Formula	Symmetry	Case	Theory	Remark	Top optical phonon [cm⁻¹]
trigonal Sr₃SSe₂	P-3m1	-	r2SCAN	without LO-TO splitting	235
rhombohedral ordered Sn₀.₁Ge₀.₃Si₀.₆	R3m	+2.4% biaxial strain in the (0001) plane	r2SCAN	without LO-TO splitting	475
CdPbF6	R-3	+3% biaxial strain in the (0001) plane, other dimensions held	PET-MAD-S 1.6 (machine-learned potential)	without LO-TO splitting	550
tetragonal Mn₃Co₄Ge	I4/mmm	+1.6% biaxial strain in the (100) plane, other dimensions held	r2SCAN	without LO-TO splitting	292
cubic LiScAuGa	F-43m	-	PET-OMat-S (machine-learned potential)	without LO-TO splitting	347
tetragonal LaPtIn₃	I4mm	-	PBEsol	without LO-TO splitting	194
MgScGa2	P4/mmm	-	HISS	without LO-TO splitting	313
Mg4Zn4S5Se3	P3m1	-	PBEsol	without LO-TO splitting	394
tetragonal GePb₃	I-42d	-	r2SCAN	without LO-TO splitting	175
Na2BaSrSb2	P-4m2	-	HSE06	without LO-TO splitting	161
GaAlO3	R3m	at 1 GPa	r²SCAN+D3(BJ)	without LO-TO splitting	792
tetragonal WRu₂Ni	I4/mmm	-	PBEsol	without LO-TO splitting	216
monoclinic Mg₆S₅	C2/m	-	PBEsol	without LO-TO splitting	353
ZrTi3N2	Imma	at 8 GPa	PBEsol	without LO-TO splitting	669
tetragonal Ag₂GeMoN₄	I-4	-	HSE06	without LO-TO splitting	974
tetragonal HgZnPb₂Bi₄	I-4	on the lattice of HgZnSn2Bi4	PBEsol	without LO-TO splitting	172